ScZnAl2 (P4/mmm) / linear response in r2SCAN / electron-phonon coupling λ: 0.20
NbMoB2 (Amm2), spin-orbit: if heavy / linear response in r2SCAN / electron-phonon coupling λ: 0.539
Nb2O3 (C2/c) / linear response in r2SCAN / electron-phonon coupling λ: 0.27
orthorhombic CuS (Cmcm) / linear response in PBEsol / electron-phonon coupling λ: 0.32